Calculated properties

The band of the C-H stretch of CH bonded to two C and Ir (mixed with the antisymmetric C-H stretch of CH2 bonded to two C; 5 modes per cell) at the reacting site after the step O-H* + Ir(EtCp)(cod) → O-Ir(cod)* + EtCpH (cod = 1,5-cyclooctadiene) on Q³ α-cristobalite SiO2(101) surface (4.9 SiOH nm⁻²) (1.6 nm² cell) was studied in PBEsol (remark: not checked against measurements; another conformer than in r2SCAN+rVV10; the product may have lower forms), where its infrared intensity (per cell, field normal to the surface) equals 8.9 km/mol.